missing oxygen atom in amorphous In-Ga-Zn oxide with In, Ga and Zn in the atomic ratio 2:3:1, per-site values, averaged by r2SCAN + transition-state theory (remark: a learned potential made the glass; not checked against measurements; leaves out hops that are too fast for the theory, which lowers the mean) => log10 of the vacancy jump rate in Hz at 400 °C, lowest-barrier jump, charge state +2 7.8
fluorine incorporated in place of oxygen in an amorphous Ga-Zn-O network (Ga-to-Zn ratio of 1 to 5), per-site values, averaged by r2SCAN + transition-state theory (remark: a learned potential made the glass; not checked against measurements; a lower hop is often missed; one hop doesn't show how mobile it is) => log10 of the lowest-barrier hop rate per second, charge +1, F moving to another site, at 100 °C -4.3, log10 of the lowest-barrier hop rate per second, charge +1, F moving to another site, at 250 °C 0.8, log10 of the lowest-barrier hop rate per second, charge +1, F moving to another site, at 400 °C 3.5
O vacancy that has trapped two H in amorphous In–Ga–Zn oxide of composition In:Ga:Zn = 3:1:2, per-site values, averaged by HSE06 (relaxed in HSE06) + transition-state theory with r2SCAN prefactors (remark: a learned potential made the glass; not checked against measurements) => common logarithm of the jump frequency in s⁻¹ for the lowest-barrier H migration step among metal cations, charge state 0, at 100 °C 3.7, common logarithm of the jump frequency in s⁻¹ for the lowest-barrier H migration step among metal cations, charge state 0, at 250 °C 6.1, common logarithm of the jump frequency in s⁻¹ for the lowest-barrier H migration step among metal cations, charge state 0, at 400 °C 7.4
Cl occupying the oxygen site in amorphous 10:1:1 In-Ga-Zn oxide, per-site values, averaged by HSE06 + transition-state theory with r2SCAN prefactors (remark: a learned potential made the glass; not checked against measurements; a lower hop is often missed; one hop doesn't show how mobile it is) => log10 of the lowest-barrier hop rate per second, charge +1, Cl moving to another site, at 100 °C -8.8, log10 of the lowest-barrier hop rate per second, charge +1, Cl moving to another site, at 250 °C -2.5, log10 of the lowest-barrier hop rate per second, charge +1, Cl moving to another site, at 400 °C 1.0
single N2 molecule in an interstitial position in amorphous 5:1 In-Zn oxide, average over sites adjacent to voids by HSE06 + transition-state theory with r2SCAN prefactors (remark: a learned potential made the glass; not checked against measurements; a lower hop is often missed; one hop doesn't show how mobile it is) => common logarithm of the N2 jump rate over the lowest barrier, per second, 100 °C, charge state 0 -11.4, common logarithm of the N2 jump rate over the lowest barrier, per second, 250 °C, charge state 0 -4.5, common logarithm of the N2 jump rate over the lowest barrier, per second, 400 °C, charge state 0 -0.7
interstitial O in amorphous InGaZnO4 of low density (5.24 g/cm³), mean over sites by HSE06 + transition-state theory with r2SCAN prefactors (remark: a learned potential made the glass; not checked against measurements; it may sooner change its charge at most sites; a lower hop is often missed) => log10 of the lowest-barrier rate, s⁻¹, for relocating the O-O bond onto another O pair, charge state 0, T = 100 °C -6.4, log10 of the lowest-barrier rate, s⁻¹, for relocating the O-O bond onto another O pair, charge state 0, T = 250 °C -0.8, log10 of the lowest-barrier rate, s⁻¹, for relocating the O-O bond onto another O pair, charge state 0, T = 400 °C 2.3
interstitial Cl in amorphous In-Ga oxide (In:Ga = 2:1), mean over sites by HSE06 (relaxed in HSE06) + transition-state theory with r2SCAN prefactors (remark: a learned potential made the glass; not checked against measurements; a lower hop is often missed; one hop doesn't show how mobile it is) => log10 of the lowest-barrier hop rate per second, charge -1, Cl moving to another site, at 100 °C -4.7, log10 of the lowest-barrier hop rate per second, charge -1, Cl moving to another site, at 250 °C 0.3, log10 of the lowest-barrier hop rate per second, charge -1, Cl moving to another site, at 400 °C 3.1
H_i in a-In-Hf-Zn-O (In:Hf:Zn = 3:1:2), per-site values, averaged by HSE06 + transition-state theory with r2SCAN prefactors (remark: a learned potential made the glass; not checked against measurements; in r2SCAN it would probably ionise first at some sites) => log₁₀ Γ (Γ in s⁻¹), minimum-barrier hop from metal-bonded H to hydroxyl, charge -1, T = 100 °C -0.2, log₁₀ Γ (Γ in s⁻¹), minimum-barrier hop from metal-bonded H to hydroxyl, charge -1, T = 250 °C 3.6, log₁₀ Γ (Γ in s⁻¹), minimum-barrier hop from metal-bonded H to hydroxyl, charge -1, T = 400 °C 5.7
hydrogen interstitial defect in a-Sn-Zn-O, Sn/Zn = 2/1, per-site values, averaged by r2SCAN + transition-state theory (remark: a learned potential made the glass; not checked against measurements) => log10 proton-transfer rate constant (s⁻¹) at 100 °C, O–H···O → O···H–O, lowest-barrier hop, q = +1 5.9, log10 proton-transfer rate constant (s⁻¹) at 250 °C, O–H···O → O···H–O, lowest-barrier hop, q = +1 7.9, log10 proton-transfer rate constant (s⁻¹) at 400 °C, O–H···O → O···H–O, lowest-barrier hop, q = +1 9.1
single H trapped at an O vacancy in amorphous In–W–O with an In:W cation ratio of 5:1, per-site values, averaged by DD-PBE0 + transition-state theory with r2SCAN prefactors (remark: a learned potential made the glass; not checked against measurements; in r2SCAN it would probably ionise first at some sites) => log₁₀ Γ (Γ in s⁻¹), minimum-barrier hop from metal-bonded H to hydroxyl, charge +1, T = 100 °C -1.8, log₁₀ Γ (Γ in s⁻¹), minimum-barrier hop from metal-bonded H to hydroxyl, charge +1, T = 250 °C 2.4, log₁₀ Γ (Γ in s⁻¹), minimum-barrier hop from metal-bonded H to hydroxyl, charge +1, T = 400 °C 4.8
Cl_i in a-In-Ga-Zn-O (In:Ga:Zn = 2:1:2), per-site values, averaged by HSE06 (relaxed in HSE06) + transition-state theory with r2SCAN prefactors (remark: a learned potential made the glass; not checked against measurements; a lower hop is often missed; one hop doesn't show how mobile it is) => log10 of the lowest-barrier hop rate per second, charge -1, Cl moving to another site, at 100 °C -5.1, log10 of the lowest-barrier hop rate per second, charge -1, Cl moving to another site, at 250 °C 0.1, log10 of the lowest-barrier hop rate per second, charge -1, Cl moving to another site, at 400 °C 3.0
H_i in a-In-Si-Zn-O (In:Si:Zn = 3:1:2), per-site values, averaged by HSE06 + transition-state theory with r2SCAN prefactors (remark: a learned potential made the glass; not checked against measurements; in r2SCAN it would probably ionise first at some sites) => common logarithm of the jump frequency in s⁻¹ for the lowest-barrier H migration step among metal cations, charge state -1, at 100 °C 1.8, common logarithm of the jump frequency in s⁻¹ for the lowest-barrier H migration step among metal cations, charge state -1, at 250 °C 5.1, common logarithm of the jump frequency in s⁻¹ for the lowest-barrier H migration step among metal cations, charge state -1, at 400 °C 6.9
missing oxygen atom in amorphous In-W-Zn oxide with In, W and Zn in the atomic ratio 3:1:2, per-site values, averaged by DD-PBE0 + transition-state theory with r2SCAN prefactors (remark: a learned potential made the glass; not checked against measurements; in r2SCAN it would probably ionise first at some sites; a larger cell would probably lower r2SCAN's barrier at some sites) => log10 of the vacancy jump rate in Hz at 100 °C, lowest-barrier jump, charge state 0 -3.8, log10 of the vacancy jump rate in Hz at 250 °C, lowest-barrier jump, charge state 0 1.2, log10 of the vacancy jump rate in Hz at 400 °C, lowest-barrier jump, charge state 0 3.9
oxygen interstitial defect in a-Ga-Zn-O, Ga/Zn = 1/1, per-site values, averaged by HSE06 + transition-state theory with r2SCAN prefactors (remark: a learned potential made the glass; not checked against measurements; a lower hop is often missed; leaves out hops that are too fast for the theory, which lowers the mean) => lg of the lowest-barrier migration-hop rate of the surplus oxide ion in s⁻¹, charge -2, at 100 °C 0.9, lg of the lowest-barrier migration-hop rate of the surplus oxide ion in s⁻¹, charge -2, at 250 °C 4.4, lg of the lowest-barrier migration-hop rate of the surplus oxide ion in s⁻¹, charge -2, at 400 °C 6.3
an O vacancy holding one H in amorphous In-Ga-Zn oxide (In:Ga:Zn = 3:2:1), mean over sites by HISS + transition-state theory with r2SCAN prefactors (remark: a learned potential made the glass; not checked against measurements; in r2SCAN it would probably ionise first at some sites; leaves out hops that are too fast for the theory, which lowers the mean) => common logarithm of the jump frequency in s⁻¹ for the lowest-barrier H migration step among metal cations, charge state +1, at 400 °C 0.8
fluorine interstitial defect in a-In-Zn-O, In/Zn = 2/1, per-site values, averaged by r2SCAN + transition-state theory (remark: a learned potential made the glass; not checked against measurements; a lower hop is often missed; one hop doesn't show how mobile it is) => log10 of the lowest-barrier hop rate per second, charge -1, F moving to another site, at 100 °C -0.1, log10 of the lowest-barrier hop rate per second, charge -1, F moving to another site, at 250 °C 3.6, log10 of the lowest-barrier hop rate per second, charge -1, F moving to another site, at 400 °C 5.7